c-silicon, interstitial oxygen atom next to a substitutional sulfur atom, charge +2, Cs symmetry, local vibrational mode: the highest of 2, an asymmetric Si-O-Si stretch by r2SCAN → kinetic energy distribution (KED) fraction for the O atom in the defect 0.79, squared amplitude of the normalized mass-weighted eigenvector on a Si atom 1.60 Å from the defect O 0.14, squared amplitude of the normalized mass-weighted eigenvector on a Si atom 1.65 Å from the defect O 0.07, displacement angle θ relative to ⟨111⟩ (defect O) 4 °
monoclinic hafnium oxide (No. 14), interstitial hydrogen atom next to a tin-on-hafnium substitution, charge -1, C1 symmetry, local vibrational mode: the 3rd highest of 3 by r2SCAN → kinetic energy distribution (KED) fraction for the H atom in the defect 0.75, squared amplitude of the normalised mass-weighted eigenvector on one O atom at a distance of 2.13 Å from the defect H 0.10, squared amplitude of the normalised mass-weighted eigenvector on one O atom at a distance of 2.29 Å from the defect H 0.08
quartz (silica) (No. 154), zirconium-on-silicon substitution next to a carbon-on-silicon substitution, charge 0, C1 symmetry, local vibrational mode: the highest of 5, in a phonon gap by r2SCAN (remark: the structure may be metastable in r2SCAN) → kinetic energy distribution (KED) fraction for the C atom in the defect 0.38, fraction of the mode's kinetic energy on a nearby O atom (larger contribution of 2 such atoms) 0.11, squared amplitude of the normalised mass-weighted eigenvector on one O atom at a distance of 1.39 Å from the defect C 0.09, fractional contribution of a nearby oxygen atom to the kinetic energy of the mode (lesser of 2 such contributions) 0.04, squared amplitude of the normalised mass-weighted eigenvector on one O atom at a distance of 1.36 Å from the defect C 0.02, polar angle θ of the displacement relative to c (defect C) 13 °
sapphire (alumina), lanthanum-on-aluminum substitution next to a carbon-on-oxygen substitution, charge 0, C1 symmetry, local vibrational mode: the highest of 2 by r2SCAN → kinetic energy distribution (KED) fraction for the C atom in the defect 0.75, fractional contribution to the mode's kinetic energy from the larger contributor of 2 aluminum atoms 1.90 Å from the defect's carbon 0.11, squared amplitude of the normalised mass-weighted eigenvector on one Al atom at a distance of 1.96 Å from the defect C 0.03, fraction of the mode's kinetic energy on an Al atom 1.90 Å from the defect's C (smaller fraction of 2 such atoms) 0.02, polar angle θ of the displacement relative to c (defect C) 28 °
4H-silicon carbide (No. 186), interstitial hydrogen atom next to a beryllium-on-silicon substitution, 4H polytype, charge -1, nearly C3v symmetry, local vibrational mode: the highest of 4, mainly a stretch of C-H by r2SCAN → kinetic energy distribution (KED) fraction for the H atom in the defect 0.94, squared amplitude of the normalized mass-weighted eigenvector on a C atom 1.07 Å from the defect H 0.06, polar angle θ of the displacement relative to c (defect H) 1 °
beta-Si3N4 (P63/m), N on Si's site, charge +2, Cs symmetry, local vibrational mode: the highest of 4 by r2SCAN → kinetic energy distribution (KED) fraction for the N atom in the defect 0.58, fractional contribution to the kinetic energy of the mode from one nitrogen atom located 1.35 Å from the defect nitrogen 0.16, fractional contribution to the kinetic energy of the mode from one nitrogen atom located 1.36 Å from the defect nitrogen 0.05, fractional contribution to the kinetic energy of the mode from one nitrogen atom located 1.37 Å from the defect nitrogen 0.05, polar angle θ of the displacement relative to c (defect N) 89 °
wurtzite GaN (P63mc), Si on Ga's site next to interstitial H, charge 0, Cs symmetry, local vibrational mode: the 2nd highest of 11 by r2SCAN → kinetic energy distribution (KED) fraction for the H atom in the defect 0.95, polar angle θ of the displacement relative to c (defect H) 89 °